First-principles data

We ran HSE06 on r²SCAN geometries on a Ga atom (bonded to 4 O at 1.81 to 1.99 Å) in low-density a-InGaZnO$_{4}$ model with ρ = 5.24 g·cm⁻³ (undefected host, quenched structure no. 6) (remark: such values missed their lab check; a learned potential made the glass) and found that its C_Q(⁷¹Ga) is 25.9 MHz.